DFT results

N-Nb2O5 (space group C2/m, monoclinic), +2% (001) biaxial strain, out-of-plane dimension fixed by r2SCAN meta-GGA -> electron effective mass m* 0.81 m₀ [measured: unstrained Nb2O5 (phase not stated): electron mass = 3 m_e (density-of-states)]
tetragonal Rh2MnIn (space group P4/mmm, tetragonal), ferromagnetic alignment by HSE06 hybrid DFT -> computed band-gap energy 0.00 eV